rVV10 gives C6H4BBrO2 (C2/c) a mean electron mass of 1.53 m_e.
r2SCAN+D3(BJ) predicts that C$_{12}$H$_{10}$Cl$_{2}$ZnN$_{2}$O$_{4}$ (#2) (+3% strain along [100], no Poisson relaxation) (remark: doubtful: the cell isn't fully relaxed) has a mean electron mass of 2.72 m_e.
r2SCAN+D3(BJ) gives anorpiment (arsenic(III) sulfide) (at p = 0.5 GPa) a mean electron mass of 0.75 m_e.
vdW-DF2 gives BePb3S4 (I-42m) a mean electron mass of 1.01 m_e.
r2SCAN+D3(BJ) gives rhombohedral sulphur (#148) (ε$_{biax}$ = +2.25% in the (0001) plane, all other strains zero) a mean electron mass of 1.03 m_e.
rVV10 gives C$_{4}$H$_{8}$N$_{10}$O$_{8}$ (#2) (remark: doubtful) a mean electron mass of 4.46 m_e.
DFT (r2SCAN) gives AlBIn$_{5}$N$_{7}$ (#160) (remark: doubtful) a mean electron mass of 0.35 m_e.
rev-vdW-DF2 predicts that h-BN (P63/mmc) (+1.5% uniaxial strain along [1-100]) has a mean electron mass of 0.52 m_e.
DFT-PBEsol gives AuAlSiO4 (I-4) a mean electron mass of 0.44 m_e.
TM gives YInOSe2 (#129) (remark: doubtful) a mean electron mass of 0.22 m_e.
DFT-PBEsol predicts that BaCa$_{2}$N$_{4}$SrZn$_{2}$ (#38) (remark: doubtful) has a mean electron mass of 0.36 m_e.
DFT-PBEsol predicts that Al$_{2}$F$_{8}$Hf (#12) (with the lattice vectors of HfGa$_{2}$F$_{8}$) (remark: doubtful) has a mean electron mass of 2.48 m_e.
hybrid DFT (HSE06) predicts that SnTe$_{4}$Y$_{2}$ (#8) (at p = 1 GPa) has a mean electron mass of 0.34 m_e.
DFT (LDA) predicts that F$_{4}$O$_{2}$Os (#169) (+0.5% biaxial strain parallel to (0001)) has a mean electron mass of 2.63 m_e.
hybrid DFT (HSE06) predicts that Al$_{8}$AsN$_{7}$ (#42) has a mean electron mass of 0.31 m_e.
rVV10 gives C$_{24}$H$_{28}$N$_{2}$O$_{4}$ (#15) (at p = 3 GPa) a mean electron mass of 1.37 m_e.
DFT-PBEsol gives GeLi$_{2}$PbS$_{3}$Se (#36) (ordered Cm structure with 39% unlike-atom pairs) (remark: doubtful) a mean electron mass of 0.35 m_e.
mBJ predicts that lithium aluminum disulfide (LiAlS$_{2}$) (#166) has a mean electron mass of 0.52 m_e.
r2SCAN+D3(BJ) predicts that CsPZn (#187) (-1.6% uniaxial deformation along [1$\bar{1}$00]) (remark: doubtful) has a mean electron mass of 0.36 m_e.
DFT (r2SCAN) predicts that K4CuAgSbBi (Cm) (+1% uniaxial strain along [001]) has a mean electron mass of 0.33 m_e.
r2SCAN+rVV10 gives germanium tetrahydride (GeH$_{4}$) (#15) (at p = 2 GPa) a mean electron mass of 0.48 m_e.
DFT-PBEsol predicts that magnesium orthostannate (Mg$_{2}$SnO$_{4}$) (#12) (-0.75% uniaxial deformation along [100]) has a mean electron mass of 0.29 m_e.
AM05 predicts that lanthanum oxyorthosilicate (La$_{2}$SiO$_{5}$) (#15) has a mean electron mass of 0.72 m_e.
WC predicts that CaI$_{4}$In$_{2}$ (#12) has a mean electron mass of 0.59 m_e.